Simulation summary

Calculations on the reaction Ru(dmpd)2* + O* → Ru(dmpd)* + CH3C(CH2)CHC(CH3)CH2O* on Ru(0001) (dmpd: 2,4-dimethylpentadienyl) with rev-vdW-DF2 (remark: this method missed its lab check; the path may rise further; only an estimate, as no saddle converged) yield an activation energy relative to the separately adsorbed reactants of 0.16 eV.
With RPBE//rev-vdW-DF2, we obtain for the H₂* + Br* → HBr* + H* step on the Si-terminated (110) facet of Mo₅Si₃ (remark: DFT didn't follow the whole path) an activation energy relative to the separately adsorbed reactants of 1.47 eV.
Calculations on silicon-assisted abstraction MoO₂Cl₂* + Si* → MoO₂Cl* + SiCl* on Mo(321) precovered with 5.4 Si per nm² (1.11 nm² of surface per periodic cell) with optB88-vdW//rev-vdW-DF2 (remark: the same calculation in rev-vdW-DF2 missed its lab check on clean surfaces' barriers; it may split as it lands; the barrier may be too low, as DFT didn't follow the whole path) yield an activation energy relative to the separately adsorbed reactants of 0.94 eV.
With rev-vdW-DF2, we obtain for the reaction cyclo[CCCH2CH2CCCH2CH]* + O* → cyclo[CCCH2CH2CCCHCH]* + OH* on Ir(100) (remark: this method missed its lab check) an activation energy relative to the separately adsorbed reactants of 0.97 eV.
With r2SCAN+rVV10//rev-vdW-DF2, we obtain for the reaction Rh(EtCp)(chd)* + O* → Rh(cyclo[CH2CHCHCHCHCH])(EtCp)* + OH* on Rh(211) precovered with 7.9 O per nm² (1.78 nm² cell, chd: 1,3-cyclohexadiene) (remark: the same calculation in rev-vdW-DF2 missed its lab check on clean surfaces' barriers; the layer rearranges into a higher form than its reference, and a lower one may exist; an adsorbate's ring lies on the surface, and has nearly left its metal; the surface itself rearranges; the barrier may be too low, as DFT didn't follow the whole path; the slab's lower magnetic state isn't used) an activation energy relative to the separately adsorbed reactants of 0.57 eV.
Calculations on the reaction WF6* + AlH3* → WF5* + AlH3F* on W(110) with r2SCAN+rVV10//rev-vdW-DF2 (remark: the same calculation in rev-vdW-DF2 missed its lab check; an adsorbed state has a lower form, perhaps behind a barrier; the path may rise further; only an estimate, as no saddle converged) yield an activation energy relative to the separately adsorbed reactants of 0.25 eV.
With rev-vdW-DF2, we obtain for the reaction MoOCl₄* + Si* → MoOCl₃* + SiCl* on Si-terminated tetragonal MoSi₂(112) precovered with 16.9 Si per nm² (1.24 nm² of surface per periodic cell) (remark: this method missed its lab check on clean surfaces' barriers; the surface itself rearranges; the layer rearranges into a lower form than its reference; the layer has a lower arrangement that the search missed; the barrier may be too high, as the path starts above the reactants' lowest state; the barrier may be too low, as DFT didn't follow the whole path; DFT didn't follow the whole path) an activation energy relative to the separately adsorbed reactants of 1.33 eV.